DFT results

Compound	Method	Remark	Ru vacancy migration energy along [12̄10] [eV]	Ru vacancy migration energy along [303̄2̄] [eV]	Activation energy for Ru self-interstitial migration along [12̄10] [eV]	Activation energy for Ru self-interstitial migration along [303̄2̄] [eV]
self-diffusion along the symmetric tilt grain boundary of hcp Ru (boundary plane (101̄3), tilt axis [12̄10])	PBEsol	the same calculation in r2SCAN missed its lab check	0.98	2.76	0.97	3.49